First-principles data

Within r2SCAN, CeZr7O16 (P1) is found to have an avg. Bader charge (Ce) of 2.41 e, an avg. Bader charge (Zr) of 2.68 e and an avg. Bader charge (O) of -1.32 e.